First-principles data

We ran r²SCAN+rVV10 on a 5-atom Sn cluster on α-cristobalite SiO2(101) with 2.4 OSiMe3 and 2.4 OH per nm² (lowest heaped or upright form) (remark: may include a change of the surface itself) and found that its minimum intra-cluster Sn-Sn bond length is 2.80 Å, its shortest interatomic distance to H in the surface is 3.02 Å, its Bader net charge on the supported cluster (positive = electron-deficient) is 0.11 e, its Hirshfeld net spin population N↑ − N↓ of the cluster is 0.0 μB and its E_adh (vs. isolated cluster at its as-adsorbed geometry, positive if bound) is 0.55 eV.